Calculated properties

## BiAg5S6 [C2/m]
r2SCAN results
colour CIELAB (L*): 69
colour CIELAB (a*): 11
colour CIELAB (b*): 15
colour CIELAB (C*): 19

## Y5AgSi2 [I4/mcm]
r2SCAN results
colour CIELAB (L*): 73
colour CIELAB (a*): 1
colour CIELAB (b*): 9
colour CIELAB (C*): 9

## Hg4TeSeS2 [I-42m]
r²SCAN+rVV10 results
colour CIELAB (L*): 63
colour CIELAB (a*): -1
colour CIELAB (b*): 2
colour CIELAB (C*): 3

## In6AgSr [P4/mmm]
r2SCAN results
colour CIELAB (L*): 84
colour CIELAB (a*): 1
colour CIELAB (b*): -3
colour CIELAB (C*): 3